* tetragonal Zr4CN3 (#123), S-for-C substitution (S_{C}), site fraction 1/4: LDA DOS near EF (about ±0.4 eV) 0.312 states/eV per atom